Relaxed structures from a DFT study of Be on Al's site at the As core of the 90° Shockley partial in AlAs (F-43m)

They can include metastable forms and reference structures, such as a clean host or a free molecule. Learned potentials proposed many of the starting structures, and made any amorphous part.

The defect in the dipole's cell (Al287As288Be, charge +1), relaxed in r2SCAN:
576
Lattice="19.6482 -19.728 0.0167 22.0094 19.728 -0.0284 0 0 16.0645" pbc="T T T"
As 20.437 -16.856 0.012
Al 22.731 -16.021 0.018
As 15.681 -13.564 0.011
As 22.633 -13.561 0.01
Al 18.006 -12.739 0.011
As 10.989 -10.278 0.022
As 17.98 -10.273 0.006
Al 20.303 -9.453 0.004
As 20.344 -6.989 0.001
As 27.231 -6.993 0
Al 29.544 -6.204 0.014
Al 8.617 -6.132 0.017
As 8.534 -3.664 0.019
As 29.606 -3.744 0.016
Al 3.815 -2.867 0.014
Al 1.107 0.416 0.017
As 35.475 2.827 0.008
As 21.192 2.876 -0.01
Al 23.529 3.715 -0.011
Al 37.798 3.7 -0.014
Al 16.679 3.757 -0.006
As 30.651 6.105 0.036
As 16.739 6.196 0.002
As 23.634 6.173 -0.003
Al 19.045 7.003 -0.003
Al 25.968 6.987 0.003
Al 32.988 6.957 0.002
As 12.154 9.439 -0.011
As 19.062 9.452 0.004
As 26.001 9.452 0
Al 14.453 10.247 0.021
Al 21.365 10.283 -0.005
Al 28.33 10.275 0.012
As 21.323 12.742 -0.009
As 28.306 12.746 -0.005
Al 16.711 13.494 -0.006
Al 23.63 13.565 -0.011
As 23.516 16.025 -0.023
As 3.453 -0.419 0.081
Al 7.988 0.432 0.064
Al 30.638 3.618 0.089
As 14.418 12.688 0.058
Al 31.941 -3.041 0.172
Al 14.075 0.637 0.159
As 32.474 -0.623 0.722
Al 11.52 0.648 1.53
As 34.772 -0.619 1.744
As 12.255 -3.605 1.87
As 28.847 -0.475 1.937
Al 24.379 0.426 1.926
As 10.962 2.985 1.937
As 16.981 -16.848 2.014
Al 19.292 -16.018 2.021
As 19.175 -13.56 2.017
As 26.064 -13.519 1.995
Al 14.477 -12.774 2.02
Al 21.484 -12.737 2.017
As 14.477 -10.288 2.014
As 21.452 -10.277 2.011
As 28.336 -10.263 1.997
Al 16.814 -9.459 2.016
Al 30.651 -9.506 2.009
Al 9.826 -9.418 2.034
Al 23.758 -9.444 2.011
As 30.643 -7.08 2.014
As 16.86 -6.986 2.016
As 23.791 -6.989 2.007
As 9.839 -6.92 2.023
Al 19.2 -6.169 2.01
Al 26.102 -6.179 2.004
Al 12.189 -6.097 1.957
As 5.038 -3.672 2.028
As 19.337 -3.703 2.01
As 26.199 -3.719 1.998
Al 35.143 -3.052 2.01
Al 14.683 -2.856 1.976
Al 21.682 -2.864 1.997
Al 28.512 -2.936 2.011
As 15.193 -0.427 2.043
As 22.02 -0.412 1.978
Al 17.512 0.425 1.999
Al 39.326 0.427 1.971
As 4.231 2.869 2.004
As 17.753 2.876 2.001
As 24.691 2.876 1.988
Al 34.196 3.574 2.018
Al 20.071 3.71 2
Al 27.065 3.674 1.997
Al 6.483 3.766 1.973
Al 13.236 3.831 1.998
As 27.14 6.145 2.007
As 34.148 6.075 2.003
As 20.173 6.166 2.005
As 13.293 6.252 2.005
Al 8.704 7.032 1.959
Al 15.605 7.009 2.012
Al 22.488 7.002 2.005
Al 29.487 6.95 2.047
As 15.608 9.447 2.025
As 29.513 9.439 2.02
As 22.52 9.463 2.006
Al 17.907 10.263 2.012
Al 24.84 10.288 2.007
As 17.865 12.712 2.011
As 24.812 12.754 2
Al 20.155 13.551 1.999
Al 27.133 13.589 2.005
As 20.033 16.008 1.981
Al 22.321 16.847 1.982
As 22.005 19.304 1.992
Al 32.936 -6.296 2.118
Al 7.361 -2.798 2.059
Al 4.659 0.427 2.059
As 31.765 2.773 2.149
As 32.882 -3.865 2.249
As 7.057 -0.343 2.183
Al 31.087 0.394 2.463
As 11.819 -0.42 3.737
Al 11.18 -2.809 3.933
As 38.12 -0.426 3.92
Al 27.707 0.411 3.895
Al 35.734 0.408 3.88
As 20.449 -16.855 4.027
Al 22.746 -16.023 4.033
As 15.678 -13.573 4.023
As 22.631 -13.568 4.025
Al 18.004 -12.746 4.024
Al 24.924 -12.734 4.019
As 10.991 -10.285 4.035
As 17.981 -10.282 4.02
As 24.885 -10.286 4.017
Al 20.303 -9.459 4.019
Al 27.186 -9.483 4.01
Al 13.317 -9.422 4.015
As 20.346 -6.996 4.015
As 27.186 -7.047 4.015
As 13.341 -6.927 3.995
Al 29.505 -6.333 4.024
Al 22.664 -6.163 4.013
Al 15.7 -6.139 4.019
Al 8.681 -6.031 4.035
As 29.491 -3.916 4.011
As 36.279 -3.771 4.045
As 15.804 -3.662 4.023
As 22.79 -3.703 4.007
As 8.709 -3.507 4.04
Al 3.796 -2.874 4.027
Al 18.193 -2.866 4.014
Al 25.113 -2.878 4.004
As 3.479 -0.418 4.033
As 18.547 -0.416 4.043
As 25.398 -0.422 3.973
Al 1.142 0.421 4.006
Al 14.089 0.432 4.04
Al 20.909 0.423 4.007
As 28.212 2.837 4.031
As 14.329 2.886 3.974
As 21.198 2.875 4.006
As 35.453 2.853 4.007
As 7.559 3.012 4.007
Al 16.632 3.713 4.005
Al 23.538 3.709 4
Al 37.795 3.692 3.987
Al 9.838 3.823 3.977
As 16.72 6.163 4.018
As 23.645 6.173 4.008
As 9.853 6.254 3.963
Al 32.99 6.948 4.018
Al 12.15 7.041 4.009
Al 19.029 6.985 4.012
Al 25.979 6.995 4.012
As 19.053 9.437 4.016
As 12.148 9.468 4.017
As 26.021 9.469 4.011
Al 14.465 10.223 4.046
Al 21.356 10.274 4.013
Al 28.353 10.309 4.021
As 21.316 12.733 4.008
As 28.359 12.8 4.008
Al 16.72 13.503 4.03
Al 23.622 13.559 4.005
As 23.501 16.018 3.993
Al 18.877 16.848 3.984
Al 30.626 3.616 4.148
As 30.647 6.101 4.08
As 14.446 12.652 4.09
Al 31.706 -3.048 4.267
Al 8.041 0.617 4.285
As 31.191 -0.627 4.798
Al 10.367 0.643 5.383
As 28.879 -0.62 5.777
As 34.81 -0.486 5.923
Al 39.304 0.416 5.937
As 10.975 2.962 5.941
As 16.961 -16.857 6.026
Al 19.28 -16.029 6.033
As 19.167 -13.569 6.034
As 26.063 -13.517 6.043
Al 14.512 -12.735 6.032
Al 21.478 -12.745 6.033
As 14.493 -10.262 6.02
As 21.445 -10.285 6.029
As 28.338 -10.262 6.02
Al 23.75 -9.455 6.024
Al 30.648 -9.486 6.046
Al 9.828 -9.421 6.043
Al 16.827 -9.449 6.026
As 16.87 -6.981 6.017
As 23.777 -7.002 6.024
As 9.841 -6.923 6.039
Al 19.207 -6.167 6.021
Al 26.089 -6.209 6.027
Al 12.188 -6.092 6.021
As 26.163 -3.758 6.022
As 5.013 -3.703 6.026
As 19.343 -3.704 6.014
As 12.25 -3.595 6.021
Al 28.478 -3.042 6.016
Al 35.12 -2.953 6.041
Al 21.687 -2.867 6.019
Al 7.324 -2.823 6.034
As 22.02 -0.416 6.014
Al 24.351 0.437 6
As 4.223 2.875 6.034
As 17.737 2.87 6.016
As 24.674 2.886 6.016
Al 20.064 3.702 6.013
Al 27.035 3.698 6.018
Al 6.484 3.767 6.039
Al 13.248 3.77 5.966
As 13.289 6.206 6.002
As 20.169 6.16 6.019
As 27.13 6.164 6.027
As 34.196 6.152 6.026
Al 8.708 7.029 5.986
Al 15.595 6.996 6.028
Al 22.486 6.992 6.016
As 22.517 9.453 6.019
As 29.509 9.455 6.036
Al 17.908 10.248 6.027
Al 24.836 10.275 6.019
As 17.875 12.695 6.029
As 24.803 12.739 6.012
Al 20.157 13.556 6.015
Al 27.122 13.566 6.011
As 20.034 16.018 6.001
Al 22.324 16.855 6.001
As 22.016 19.314 5.977
As 30.642 -7.054 6.056
Al 32.946 -6.288 6.115
Al 14.661 -2.836 6.054
As 6.8 -0.413 6.141
As 15.01 -0.378 6.144
Al 4.506 0.418 6.086
Al 17.405 0.426 6.054
Al 34.275 3.685 6.052
Al 29.476 6.972 6.066
As 15.606 9.436 6.056
As 32.9 -3.853 6.21
As 31.943 2.826 6.172
Al 32.595 0.442 6.495
As 10.35 -0.393 7.702
Al 10.861 -2.818 7.948
As 25.558 -0.417 7.949
Al 27.953 0.411 7.922
Al 35.96 0.388 7.89
Al 9.87 3.802 7.947
As 20.437 -16.856 8.044
As 15.681 -13.565 8.044
As 22.633 -13.561 8.043
Al 18.006 -12.74 8.044
Al 24.917 -12.692 8.036
As 17.98 -10.274 8.039
As 24.899 -10.246 8.034
Al 20.303 -9.453 8.038
Al 13.324 -9.446 8.033
Al 27.207 -9.44 8.028
As 13.368 -6.967 8.009
As 20.344 -6.989 8.034
As 27.232 -6.992 8.036
Al 15.718 -6.166 8.03
Al 22.666 -6.159 8.034
Al 8.617 -6.132 8.049
As 36.261 -3.791 8.041
As 15.852 -3.701 8.024
As 22.804 -3.695 8.03
Al 3.815 -2.867 8.046
Al 18.217 -2.88 8.027
Al 25.136 -2.866 8.033
As 18.571 -0.432 8.018
As 38.271 -0.436 7.977
Al 1.108 0.416 8.05
Al 20.901 0.425 8.011
As 35.474 2.825 8.043
As 7.634 2.89 8.022
As 21.192 2.876 8.023
As 28.243 2.855 8.004
As 14.355 3.033 8.016
Al 23.528 3.715 8.024
Al 37.798 3.699 8.02
Al 16.679 3.757 8.026
As 9.854 6.233 7.988
As 16.739 6.196 8.036
As 23.634 6.173 8.029
Al 12.157 7.011 8.012
Al 19.046 7.003 8.03
Al 25.968 6.987 8.037
Al 32.988 6.958 8.038
As 12.155 9.44 8.025
As 19.062 9.452 8.037
As 26.001 9.453 8.032
Al 21.365 10.283 8.028
Al 28.329 10.275 8.044
As 21.323 12.742 8.024
As 28.305 12.746 8.027
Al 16.712 13.493 8.03
Al 23.63 13.565 8.021
As 23.516 16.025 8.009
Al 18.87 16.826 8.016
Al 22.731 -16.021 8.05
As 10.989 -10.277 8.055
Al 29.545 -6.202 8.064
As 8.534 -3.664 8.05
As 29.612 -3.741 8.06
As 3.453 -0.419 8.113
Al 7.988 0.432 8.096
Al 30.641 3.617 8.138
As 30.651 6.105 8.071
Al 14.454 10.247 8.066
As 14.419 12.687 8.123
Al 14.077 0.637 8.191
Al 31.941 -3.044 8.319
As 32.478 -0.615 8.778
Al 11.519 0.648 9.562
As 34.779 -0.63 9.779
As 12.254 -3.605 9.902
As 16.982 -16.848 10.047
As 26.065 -13.518 10.028
Al 21.485 -12.736 10.05
As 14.477 -10.289 10.046
As 21.454 -10.277 10.044
As 28.339 -10.26 10.031
Al 16.813 -9.459 10.048
Al 30.652 -9.495 10.044
Al 23.76 -9.443 10.045
As 16.86 -6.986 10.049
As 23.794 -6.987 10.04
Al 19.2 -6.168 10.043
Al 26.106 -6.175 10.043
Al 12.189 -6.097 9.989
As 19.336 -3.702 10.043
As 26.223 -3.718 10.039
Al 14.683 -2.856 10.008
Al 21.682 -2.864 10.033
As 28.863 -0.485 9.975
As 22.022 -0.412 10.012
Al 17.512 0.424 10.032
Al 24.382 0.426 9.967
Al 39.326 0.427 10.006
As 4.231 2.87 10.036
As 17.753 2.875 10.033
As 24.691 2.877 10.022
As 10.962 2.985 9.969
Al 20.07 3.711 10.033
Al 27.065 3.674 10.035
Al 6.483 3.768 10.006
Al 13.236 3.83 10.031
As 27.139 6.146 10.04
As 34.149 6.073 10.036
As 20.173 6.166 10.038
As 13.293 6.251 10.038
Al 8.705 7.036 9.993
Al 15.606 7.008 10.046
Al 22.488 7.002 10.038
As 22.521 9.463 10.038
Al 17.907 10.264 10.046
Al 24.84 10.289 10.039
As 17.865 12.712 10.048
As 24.813 12.754 10.032
Al 20.154 13.55 10.034
Al 27.133 13.589 10.037
As 20.039 16.007 10.02
Al 22.325 16.848 10.017
As 22.005 19.304 10.025
Al 19.292 -16.018 10.054
As 19.176 -13.56 10.05
Al 14.477 -12.774 10.053
Al 9.826 -9.418 10.067
As 30.648 -7.072 10.055
As 9.839 -6.92 10.055
As 5.039 -3.671 10.06
Al 35.081 -3.076 10.067
Al 28.551 -2.954 10.1
Al 7.361 -2.798 10.091
As 15.193 -0.427 10.075
Al 4.659 0.427 10.091
Al 34.189 3.572 10.055
Al 29.487 6.952 10.082
As 15.61 9.444 10.065
As 29.513 9.441 10.053
Al 32.924 -6.226 10.17
As 7.057 -0.343 10.215
As 31.766 2.759 10.189
As 32.814 -3.814 10.422
Al 31.101 0.367 10.555
As 11.818 -0.42 11.768
Al 27.727 0.399 11.937
Al 35.73 0.403 11.914
As 24.892 -10.281 12.049
Al 27.193 -9.469 12.042
Al 13.316 -9.422 12.047
As 20.346 -6.996 12.047
As 27.203 -7.034 12.047
As 13.341 -6.927 12.027
Al 22.665 -6.162 12.045
As 22.794 -3.703 12.039
Al 18.192 -2.866 12.046
Al 25.12 -2.881 12.036
Al 11.18 -2.809 11.966
As 25.41 -0.424 12.007
As 38.119 -0.426 11.952
Al 1.143 0.421 12.039
Al 20.909 0.423 12.04
As 14.329 2.885 12.006
As 21.198 2.875 12.038
As 35.453 2.85 12.039
As 7.559 3.013 12.039
Al 16.632 3.711 12.037
Al 23.537 3.709 12.032
Al 37.792 3.691 12.02
Al 9.838 3.823 12.01
As 23.645 6.173 12.041
As 9.853 6.254 11.995
Al 12.15 7.043 12.041
Al 19.029 6.984 12.045
Al 25.978 6.996 12.045
As 19.054 9.436 12.049
As 12.149 9.469 12.049
As 26.021 9.47 12.044
Al 21.357 10.274 12.046
As 21.317 12.733 12.041
As 28.359 12.8 12.04
Al 23.623 13.559 12.038
As 23.505 16.018 12.027
Al 18.869 16.847 12.017
As 20.451 -16.854 12.06
Al 22.747 -16.022 12.066
As 15.678 -13.573 12.056
As 22.634 -13.566 12.057
Al 18.004 -12.746 12.056
Al 24.927 -12.73 12.052
As 10.991 -10.285 12.067
As 17.981 -10.282 12.052
Al 20.303 -9.458 12.051
Al 29.514 -6.272 12.057
Al 15.699 -6.14 12.052
Al 8.681 -6.031 12.067
As 29.642 -3.871 12.055
As 36.276 -3.769 12.079
As 15.803 -3.663 12.055
As 8.71 -3.507 12.072
Al 3.799 -2.874 12.059
As 3.48 -0.418 12.066
As 18.546 -0.416 12.076
Al 14.089 0.431 12.072
As 28.213 2.833 12.063
As 30.646 6.101 12.112
As 16.722 6.161 12.05
Al 32.989 6.947 12.05
Al 14.461 10.236 12.078
Al 28.353 10.31 12.053
As 14.437 12.661 12.122
Al 16.71 13.508 12.063
Al 30.626 3.614 12.179
Be 31.676 -3.053 12.318
Al 8.041 0.618 12.317
As 31.227 -0.77 12.816
Al 10.366 0.643 13.416
As 28.915 -0.631 13.806
As 16.869 -6.982 14.049
As 26.18 -3.758 14.047
As 19.341 -3.705 14.045
Al 28.506 -3.053 14.002
Al 21.685 -2.867 14.047
As 34.81 -0.486 13.958
As 22.021 -0.417 14.045
Al 24.354 0.435 14.028
Al 39.303 0.415 13.968
As 17.737 2.869 14.049
As 24.674 2.885 14.047
As 10.975 2.962 13.973
Al 20.064 3.702 14.046
Al 27.035 3.697 14.047
Al 13.248 3.77 13.998
As 13.289 6.205 14.034
Al 8.708 7.031 14.017
Al 22.486 6.992 14.049
As 24.803 12.739 14.044
Al 20.155 13.556 14.046
Al 27.122 13.566 14.044
As 20.038 16.017 14.028
Al 22.326 16.855 14.032
As 22.016 19.315 14.009
As 16.961 -16.857 14.058
Al 19.279 -16.029 14.065
As 19.167 -13.569 14.066
As 26.064 -13.517 14.075
Al 14.51 -12.737 14.064
Al 21.478 -12.745 14.065
As 14.492 -10.263 14.052
As 21.446 -10.285 14.061
As 28.339 -10.261 14.051
Al 23.752 -9.454 14.054
Al 30.647 -9.477 14.075
Al 9.828 -9.421 14.075
Al 16.826 -9.449 14.058
As 30.644 -7.052 14.079
As 23.779 -7.002 14.055
As 9.841 -6.923 14.071
Al 19.207 -6.167 14.053
Al 26.091 -6.205 14.052
Al 32.932 -6.225 14.13
Al 12.188 -6.092 14.053
As 32.817 -3.801 14.102
As 5.014 -3.703 14.059
As 12.25 -3.595 14.054
Al 35.059 -2.964 14.05
Al 7.325 -2.823 14.067
Al 14.661 -2.836 14.087
Al 4.507 0.418 14.118
Al 17.404 0.425 14.087
As 4.224 2.875 14.066
Al 34.268 3.678 14.081
Al 6.484 3.768 14.071
As 34.194 6.148 14.057
As 20.169 6.16 14.052
As 27.13 6.163 14.059
Al 15.595 6.996 14.058
Al 29.475 6.974 14.095
As 15.606 9.434 14.081
As 22.518 9.453 14.052
As 29.509 9.456 14.068
Al 17.908 10.25 14.058
Al 24.836 10.276 14.051
As 17.874 12.695 14.058
As 6.8 -0.413 14.173
As 15.009 -0.378 14.177
As 31.938 2.812 14.196
Al 32.567 0.414 14.472
As 10.351 -0.393 15.735
Al 27.96 0.403 15.921
Al 35.958 0.39 15.913
As 13.368 -6.967 16.042
As 36.255 -3.791 16.038
Al 25.133 -2.865 16.044
Al 10.862 -2.818 15.981
As 18.571 -0.432 16.05
As 25.56 -0.417 15.978
As 38.269 -0.435 16.009
Al 20.901 0.425 16.041
As 28.242 2.85 16.033
As 14.354 3.033 16.049
Al 9.871 3.801 15.979
As 9.854 6.232 16.019
Al 12.157 7.01 16.043
Al 18.865 16.826 16.034
Al 24.917 -12.693 16.068
As 24.898 -10.247 16.066
Al 13.324 -9.446 16.064
Al 27.206 -9.442 16.058
Al 15.718 -6.166 16.062
Al 22.666 -6.16 16.063
As 15.851 -3.701 16.056
As 22.802 -3.695 16.056
Al 18.217 -2.88 16.058
As 7.634 2.89 16.054
